Compound; Symmetry; Theory; Result
ordered Mg₀.₅Zn₀.₅S; Pna2₁; derived from first-order quasi-harmonic phonons in HSE06 (with r²SCAN's k-mesh correction); mismatch between 17 × 10⁻⁶/K and the mean linear thermal expansion at 300 K by HSE06 10.48 10⁻⁶/K
Li₂Zn₃F₈; P4₃32; r2SCAN; "density 4.07 g/cm³; energy above competing phases 24 meV/atom; cohesive energy 3.87 eV/atom"